DFT results

Q: What does DD-r2SCANH with spin-orbit coupling give for Rb$_2$AlS$_2$I in #40?
A: The excess of the least direct gap over the band gap by DD-r2SCANH is 0.08 eV.